First-principles data

According to r²SCAN, CsRbGa2TaO5(AsO4) (Pm) has a shear modulus of 32 GPa and a Young's modulus of 81 GPa. At the r2SCAN+rVV10 level, ordered OsTe0.75Se1.25 (R3) shows a shear modulus of 108 GPa and a Young's modulus of 264 GPa.